DFT results

When F⁺ fragment ion production via e⁻ + MoF₄(OH) → MoF₃(OH) + F⁺ + 2e⁻ in the gas phase is calculated with r2SCAN-D4//ωB97X-D3(BJ) (remark: not checked against measurements), the Eth (thermochemical, 0 K) is 22.16 eV.